Simulation summary

| formula | case | theory | remark | desorption energy (E_des) of the etch product [eV] |
|---|---|---|---|---|
| β-ZrF4(100) carrying one extra ZrF4 formula unit | reaction ZrH3* + F* → ZrH3F(g) at the added Zr atom (originally bonded to 6 F), 1.54 nm^2 surface supercell | RPBE//r²SCAN+rVV10 | not checked against measurements | 0.70 |
| fluorinated α-Al2O3(0001) with 10.2 F/nm² | reaction Al(OCH3)* + 2 F* → Al vacancy + AlF2(OCH3)(g) at a top Al atom (originally bonded to 3 F and 3 O), restructured surface, 1.37 nm² supercell | r²SCAN+rVV10 | not checked against measurements; the surface has many rebuilt forms, and lower ones may exist | 5.79 |
| β-ZrF4 (-111) facet | reaction Zr(HCOO)4* → Zr vacancy + Zr(HCOO)4(g) at a top Zr atom (originally bonded to 6 F), 1.80 nm^2 surface supercell | rev-vdW-DF2//r²SCAN+rVV10 | not checked against measurements; a state may be metastable | 2.59 |
| fluorinated monoclinic ZrO2(-111), with 18.0 F per nm² | reaction Zr(NMe2)3* + F* → Zr vacancy + ZrF(NMe2)3(g) at a top Zr atom (originally bonded to 6 F; already out on the surface, 6.4 Å from its lattice site), in a rebuilt form of the surface, 1.33 nm² cell | rev-vdW-DF2//r²SCAN+rVV10 | not checked against measurements; the last uptake includes an O atom's return to its site; the surface has many rebuilt forms, and lower ones may exist; the surface is metastable, as it has a lower form | 2.39 |
| SnF4 surface with (001) orientation | reaction SnH3* + F* → Sn vacancy + SnH3F(g) at a top Sn atom (originally bonded to 6 F), 1.65 nm^2 surface supercell | ωB97M-V//r²SCAN+rVV10 | not checked against measurements; a state may be metastable | 3.44 |
| chlorinated (-111)-oriented slab of monoclinic HfO2 with 9.2 × 10¹⁴ chlorine atoms per cm² | reaction Hf(NH2)3* + Cl* → Hf vacancy + HfCl(NH2)3(g) at a top Hf atom (originally bonded to 4 O and 3 Cl), 1.31 nm^2 surface supercell | ωB97M-V//r²SCAN+rVV10 | not checked against measurements; includes the strain of a crowded layer; may include a rearrangement of the surface | 4.03 |
| LaCl3 surface with (10-10) orientation | reaction La(OH)* + 2 Cl* → La vacancy + LaCl2(OH)(g) at a top La atom (originally bonded to 8 Cl), 1.96 nm^2 surface supercell | rev-vdW-DF2//r²SCAN+rVV10 | not checked against measurements | 4.63 |
| fluorinated rutile SnO2(110), with 9.3 F per nm² | reaction Sn(CO)* + 4 F* → Sn vacancy + SnF4(CO)(g) at a top Sn atom (originally bonded to 5 O and 1 F), 1.29 nm² cell | HSE06-D3(BJ)//r²SCAN+rVV10 | not checked against measurements; a state may be metastable; sensitive to the slab's thickness | 4.15 |
| NiCl2(10-14) slab with one more NiCl2 unit | reaction Ni(PEt3)2* + 2 Cl* → NiCl2(PEt3)2(g) at the added Ni atom (originally bonded to 4 Cl), 1.44 nm^2 surface supercell | RPBE//r²SCAN+rVV10 | not checked against measurements; another spin state is close in energy | -0.73 |
| CuCl(110) | reaction Cu(C2H5)* → Cu vacancy + Cu(C2H5)(g) at a top Cu atom (originally bonded to 3 Cl), 1.60 nm² cell | rev-vdW-DF2//r²SCAN+rVV10 | not checked against measurements; the whole slab distorted, so it may not be the real surface | 2.11 |
| α-AlF3 (01-12) surface with one additional AlF3 unit on it | reaction Al(CH3CN)* + 3 F* → AlF3(CH3CN)(g) at the added Al atom (originally bonded to 5 F), 1.92 nm^2 surface supercell | RPBE//r²SCAN+rVV10 | not checked against measurements; a state may be metastable | 1.10 |
| fluorinated bixbyite In2O3(111), with 3.4 F per nm² | reaction In(NH2)3* → In vacancy + In(NH2)3(g) at a top In atom (originally bonded to 3 O and 3 F), 1.78 nm² cell | RPBE//r²SCAN+rVV10 | not checked against measurements | 3.10 |
| GaF3(01-12) slab at its fivefold-coordinated site | reaction GaBr* + 2 F* → Ga vacancy + GaF2Br(g) at a top Ga atom (originally bonded to 5 F), 2.01 nm^2 surface supercell | ωB97M-V//r²SCAN+rVV10 | not checked against measurements; a state may be metastable | 4.23 |
| bare α-Fe2O3(01-12) | reaction Fe(hfac)3* + 3 H* (on O) → Fe vacancy holding 3 H + Fe(hfac)3(g) at a top Fe atom (originally bonded to 5 O), 1.35 nm² cell | rev-vdW-DF2//r²SCAN+rVV10 | not checked against measurements; a state may be metastable; another spin state is close in energy; crowded by its periodic images | 2.42 |
| fluorinated anatase TiO2(101) at 10.3 F/nm² | reaction TiH3* + F* → Ti vacancy + TiH3F(g) at a top Ti atom (originally bonded to 4 O and 2 F), 1.16 nm^2 surface supercell | RPBE//r²SCAN+rVV10 | not checked against measurements; a state may be metastable | 2.11 |
| ZnF2(110) slab with one more ZnF2 unit | reaction Zn(PMe3)2* + 2 F* → ZnF2(PMe3)2(g) at the added Zn atom (originally bonded to 5 F), 1.65 nm^2 surface supercell | rev-vdW-DF2//r²SCAN+rVV10 | not checked against measurements; a state may be metastable | 3.04 |
| bare bixbyite Sc2O3(111) surface | reaction Sc(hfac)3* + 3 H* (on O) → Sc vacancy holding 3 H + Sc(hfac)3(g) at a top Sc atom (originally bonded to 5 O), 1.67 nm^2 surface supercell | r²SCAN+rVV10 | not checked against measurements; a state may be metastable; crowded by its periodic images; the last uptake includes an O atom's return to its site | 5.04 |
| β-PbF2(111) | reaction Pb(py)* + 2 F* → Pb vacancy + PbF2(py)(g) (py = pyridine) at a top Pb atom (originally bonded to 7 F), 1.35 nm² cell | RPBE//r²SCAN+rVV10 | not checked against measurements; the vacancy's form may be peculiar to r2SCAN+rVV10 | 2.22 |